First-principles data

Q: What does LAK on r2SCAN geometries give for an O atom (bonded to 1 In, 1 Ga and 1 Zn; 2.89 Å from the defect) at an O vacancy (charge 0; the missing O was bonded to 1 In, 1 Ga and 1 Zn; nearest metals Ga at 1.6 Å, In at 2.4 Å, Zn at 2.5 Å, Zn at 2.8 Å and In at 3.0 Å) in non-crystalline InGaZnO$_{4}$ formed by cooling at 270 kelvin per picosecond (remark: such values missed their lab check; a learned potential made the glass; it may ionize in a larger cell)?
A: The ¹⁷O quadrupole coupling constant (C_Q) is 5.33 MHz.